DFT results

Task: estimate the r2SCAN+D3(BJ) result for an antimony-on-tellurium substitution in HfTiSe3Te [P3m1, no. 156] (1 in 4).
Answer: density of states within about 0.4 eV of the Fermi energy 0.368 states/eV per atom

Q: What does DFT-PBEsol give for the Ag-Sn compound Ag7Sn [Fm-3m, no. 225] (remark: doubtful)?
A: The density of states within about 0.4 eV of the Fermi energy is 0.293 states/eV per atom.